| crystal | case | theory | remark | result |
|---|---|---|---|---|
| beta-silicon nitride | zirconium substitutional on silicon, charge -1, spin 1/2, about Cs symmetry, nucleus: Zr with 5 N at 2.02 to 2.70 Å, part of the defect and with the most spin | HSE06 | hardly checked against measurements for such a metal; much of the isotropic part may be the PAW potential's error; the isotropic part is numerically unsure by about 3 MHz; the orbital term is left out, and may be large; the isotropic part lacks core polarization | smallest-magnitude principal value of the ⁹¹Zr hyperfine tensor 2.96 MHz; ⁹¹Zr principal hyperfine coupling constant of intermediate magnitude 55.5 MHz; ⁹¹Zr principal hyperfine coupling constant of largest magnitude 61.3 MHz |
| SiClI2* dissociation to SiI2* + Cl* on Si-terminated IrSi(011) (cell axes ordered b < a < c) | - | rev-vdW-DF2 | not checked against measurements | surface reaction energy ΔE, each adsorbate in its own cell -0.69 eV |
| methyl-terminated OSG (SiCOH) with Me/Si ≈ 0.67 (Si27C18O45H54 cell) | one triplet O2 molecule, single-cell bottleneck, center-to-nearest-atom distance 1.81 Å in the pristine glass, closest approach 2.43 Å between O and H | rev-vdW-DF2 on r2SCAN+rVV10 geometries | not checked against measurements; the glass is a bond-switching model; the search can miss sites where the gas takes an electron or reacts; what the saddle joins is unconfirmed; the top is approximate, as no saddle converged | Ea for permeation (highest transition state on the easiest route through the glass vs. the free gas) 0.24 eV; migration energy Em (deepest site to the peak of the lowest-barrier path across the glass) 0.48 eV |
| hydroxylated monoclinic ZrO2(-111), with 4.5 bridging OH per nm² | F atom (in C2F3O2; bonded to C; one of 3 alike) of the adsorbed product of the step OH* + CF3COOH → O2CCF3* + H2O, coverage 0.75 per nm² | r2SCAN ΔSCF on r2SCAN+rVV10 geometries | not checked against measurements; the product may have lower forms | F 1s binding energy minus that of F bonded to C in gaseous CF3COOH -1.48 eV; initial-state F 1s chemical shift referenced to C-bonded F in the free CF3COOH molecule -0.48 eV; F 1s core-level shift minus its initial-state part, relative to F bonded to C in gas-phase CF3COOH -1.00 eV |
| N at the Ir(111)/α-Al2O3(0001) coincidence interface with Al-terminated α-Al2O3 | most stable site, solute coverage 1 atom per 0.77 nm², 3:1 coincidence cell, 30° rotation, Al2O3 strained -1.1% and -1.1% | r2SCAN | an idealized interface, with no sites tried inside the Al2O3 | nearest Al neighbor distance of the N solute 1.82 Å; nearest Ir neighbor distance of the N solute 1.91 Å; net Bader charge of the N solute -1.16 e; V_Voronoi of the N solute 9.9 Å^3 |
| gaseous FeI2(CO)2⁺ | quartet, rearranged, cation of: dicarbonyldiiodoiron | ωB97X-D3(BJ) | - | charge on the Fe atom from Hirshfeld population analysis (HPA) 0.27 e; Hirshfeld charge on each I atom 0.13 e; Hirshfeld spin population on the Fe atom 3.46; unpaired spin population on each iodine from Hirshfeld analysis -0.28 |
| nitrogen vacancy near the interface of (0001)-oriented Al0.25Ga0.75N with Al2O3 | 1.5 Å into the Al0.25Ga0.75N from interface 1, the Ga face, (0001), of Al0.25Ga0.75N against Al2O3, total charge +2, reaction: H in the N vacancy → the vacancy + H on a nearby anion | HISS | one path at one site in one model; not checked against measurements | forward activation energy 1.98 eV |
| non-crystalline In–Ga–Zn oxide with [In]:[Ga]:[Zn] = 2:1:2 | O atom (neighbours Zn at 1.93 Å (which has 5 O), Zn at 1.95 Å (4 O), Zn at 1.97 Å (4 O)), non-defective cell, melt-quench realization 4, spectrum broadened by 1 eV, photon energies calibrated using the experimental ZnO peak | r2SCAN with half a core hole | such values missed their lab check; a learned potential made the glass | photon energy at which the O K-edge absorption cross section first reaches 0.25 Mb 531.54 eV; centre of gravity of the oxygen K-edge X-ray absorption spectrum over 528–548 eV 538.08 eV; energy position of peak 1 of 2 in the O K-edge X-ray absorption near-edge structure 535.0 eV; energy position of oxygen K-edge XANES peak 2 of 2 544.6 eV |
| aqueous conversion of [GaF3(OH)(H2O)2]⁻ (octahedral, singlet) to [GaF3(OH)]⁻ (tetrahedral, singlet) | H₂O(l) used to balance the equation | ωB97M-V/SMD//B3LYP-D4 with no outer waters | not checked against measurements | standard ΔG at 25 °C -35.0 kJ mol⁻¹ |
| the 180° domain wall on (11-20) in wurtzite Ga0.683Sc0.317N | the armchair inversion boundary, one random arrangement of 240 sites | PBEsol on r2SCAN+rVV10 geometries | not checked against measurements | domain wall energy 248 mJ/m²; mean Eb for domain wall motion by one step, wall kept flat 169 mJ/m² |
| the second transition state in the aqueous cleavage of the Si-O bond of Si(OSiH3)2(OH)-OSiH3 (a cluster model of SiO2) by NH2O⁻ | 3 further explicit waters, etchant at 1 mol/L, associative path; at this point: Si-O forms | ωB97M-V/SMD//B3LYP-D4 | - | Wiberg bond index of the Si–O bond to the leaving group 0.60; net atomic charge of the silicon centre from intrinsic atomic orbitals 1.81 e; partial charge on the leaving oxygen from intrinsic atomic orbital analysis -1.03 e; Wiberg bond order of the Si–O bond being formed 0.14 |
| an isolated pair of neutral S and Kr atoms | lowest electronic state found, classical scattering by the repulsive part of the potential, by centre-of-mass energy | scalar-relativistic Hartree-Fock | not checked against measurements | cross section for momentum transfer at an energy of 100 eV 4.03 Å²; cross section for momentum transfer at an energy of 300 eV 2.34 Å²; cross section for momentum transfer at an energy of 1000 eV 1.11 Å²; cross section for momentum transfer at an energy of 3000 eV 0.525 Å² |
| neutral Se atom interacting with a second neutral Se atom in vacuum | lowest-energy electronic solution found, classical scattering integral over the repulsive part of the pair potential, energy as ECM | scalar-relativistic PBE0 | not checked against measurements | cross section for momentum transfer at an energy of 100 eV 4.19 Å²; cross section for momentum transfer at an energy of 300 eV 2.57 Å²; cross section for momentum transfer at an energy of 1000 eV 1.41 Å²; cross section for momentum transfer at an energy of 3000 eV 0.737 Å² |
| clean Cu(111) | C atom (bonded to 2 H and 2 C; one of 2 alike) of intact adsorbed tricarbonyl(1,3-cyclohexadiene)ruthenium, at a coverage of 1.14/nm² | r2SCAN on r2SCAN+rVV10 geometries | at best metastable, as a reacted form is lower | net Bader charge of the carbon atom in the ground state 0.04 e; spread of the C 1s initial-state shifts across like atoms (highest minus lowest) 0.07 eV |
| Mo(C6H6)2 adsorbed on the Mo(110) surface | - | rev-vdW-DF2 | - | shortest C-Mo distance (adsorbate C, surface Mo) 2.27 Å; longest intra-adsorbate Mo-C bond length 2.50 Å; max. C-C bond length (adsorbate) 1.49 Å |
| c-indium sesquioxide | fluorine substitutional on oxygen, charge state +1, free-carrier scattering neglected, defect concentration 1 × 10²⁰ cm⁻³, T = 300 K, RTA | PBEsol (partly with r2SCAN force constants) + T-matrix and Boltzmann transport | the same calculation in r2SCAN missed its lab check on dopants that give free carriers; the defect's scattering is probably a little low; the change in the bonds probably reaches beyond the atoms calculated | frequency below which phonons contribute 50% of κL 1.5 THz; phonon mean free path at 50% cumulative thermal conductivity 130 nm |